DFT results

Q: What does PBEsol on HSE06 geometries give for a complex of a Cu dopant on a Zn site and a Li dopant on a Zn site in wurtzite ZnO [P63mc] (charge 0, spin 1, about Cs symmetry, nucleus: Cu with 4 O at 1.85 to 1.92 Å, part of the defect and with the most spin) (remark: transition-metal guests' couplings missed their lab check; the orbital term is left out, and may be large)?
A: The dipolar ⁶³Cu hyperfine coupling A_dip (A∥ = A_iso + 2A_dip) is -37.2 MHz.

Task: estimate the HSE06 hybrid DFT result for a complex of a Zr dopant on a Si site and the Cu interstitial in α-quartz SiO2 [P3221] (charge +2, spin 1/2, about C1 symmetry, nucleus: Cu with 4 O at 1.88 to 2.28 Å, part of the defect and with the most spin) (remark: transition-metal guests' couplings missed their lab check; the orbital term is left out, and may be large).
Answer: dipolar ⁶³Cu hyperfine coupling A_dip (A∥ = A_iso + 2A_dip) 267 MHz